Compound & Symmetry & System & Method & Remark & Result \\
\hline
amorphous Al$_{2}$O$_{3}$ with 7.2 OH groups/nm² & - & C atom (in C16H41HfN4; bonded to 2 H, N and C; C-N 1.46 Å, C-C 1.53 Å; one of 7 alike) of reacted Hf(NEt2)4 (turned into C16H41HfN4 (with H from the slab, on O)), adsorption density 0.45 nm⁻² & r2SCAN on r2SCAN+rVV10 geometries & one small patch, and a learned potential made the glass; the surface is metastable, as it has a lower form; other products may be lower & ground-state Bader charge of C 0.37 e; final-state Bader charge of C, including the core-hole charge -0.75 e; number of electrons gained by the adsorbate on core-hole formation from Bader analysis, which overestimates the charge transfer 0.08; initial-state ΔBE(C 1s) range across like atoms (max − min) 0.25 eV \\
hydroxylated wurtzite ZnO(10-10), with 3.0 terminal OH, 3.0 bridging OH and 3.0 H$_{2}$O per nm² of surface & - & F atom (in F6Mo; bonded to Mo; one of 3 alike) of reacted MoF6 (turned into F6MoO (with O from the slab, on Zn)), adsorption density 0.75 nm⁻² & HSE06 ΔSCF on r2SCAN+rVV10 geometries & its lab check passed, but had no case like this; other products may be lower & F 1s core-level binding energy (CLBE, from the surface's pre-adsorption vacuum level, aligned to one measured peak) 689.28 eV \\
third transition state in the aqueous cleavage of the Si-Ge bond of SiH(GeH3)(OH)-GeH3 (a cluster model of SiGe) by F⁻ with NH4⁺ & - & 3 further explicit waters, etchant at 1 mol/L, its parts already together, associative path; at this point: H transfer & B3LYP-D4/C-PCM & - & Si–Ge(leaving group) distance 4.133 Å; absolute value of the imaginary frequency 1198 cm^-1 \\
monoclinic HfO$_{2}$ & P2$_{1}$/c & niobium–silicon complex (Nb$_\text{Hf}$–Si$_\text{Hf}$), total magnetization (μB): 2 for q = -1, 1 for q = -2, metastable minimum for q = -2 & DD-r2SCAN & such values missed their lab check & vertical optical ionization energy, electron to the conduction band, initial charge state -2 1.50 eV \\
interstitial O near the a-Al$_{2}$O$_{3}$/a-InGaZn$_{4}$O$_{7}$ interface & - & 6.7 Å into the amorphous InGaZn4O7 from interface 1, bonded to 2 O at charge +2, bonded to 1 Ga + 1 In + 2 Zn at charge -2, Fermi level at the VBM of amorphous InGaZn4O7, against O2 molecules & r²SCAN & one site in one model; not checked against measurements & ΔH$_{f}$ (q = +2) 0.67 eV; ΔH$_{f}$ (q = +1) 0.51 eV; ΔH$_{f}$ (q = 0) 0.59 eV; ΔH$_{f}$ (q = -1) 1.39 eV; ΔH$_{f}$ (q = -2) 1.70 eV \\
θ-TaN(0001), with a full layer of NH in the places of the next N & - & Hf atom (in C6H18HfN3; bonded to 3 N, and to 3 N of the surface) of the adsorbed product of the step N-H* + Hf(NMe2)4 → N-Hf(NMe2)3* + HNMe2, adsorption density 1.12 nm⁻² & r2SCAN ΔSCF on r2SCAN+rVV10 geometries & its lab check passed, but had no case like this; an idealized termination; the program warned about the relaxation's electronic state; the slab is probably too thin, so it may be 0.4 eV off; its calibration, in a metal, may not carry over; the product may have lower forms; less sure for a transition metal in a compound & E$_{B}$(Hf 4f7/2) (E$_{F}$ = 0, calibrated to one experimental line) 15.07 eV \\
bare β-Mo2N(001) & - & ordered monolayer of the carboxylic acid C7H6O2 (R-COOH → RCOO* + ½ H2, R = phenyl), 3.69 molecules per nm², 2 per cell & optB88-vdW on rev-vdW-DF2 geometries & not checked against measurements; r2SCAN+rVV10's magnetism here may be an artefact; the uncoated surface has a lower, rebuilt form & grafting energy per molecule from the vapour onto the ungrafted surface (favourable when negative) -2.94 eV \\
monoclinic ZrO2 & P21/c & Mn on Zr's site, charge +1, spin 2, about C1 symmetry, nucleus: O with 1 Mn at 2.05 Å and 2 Zr at 2.36 to 2.37 Å, 2.05 Å from the atom with the most spin & HSE & - & site-projected net spin of p character (PAW sphere) 0.678 electrons \\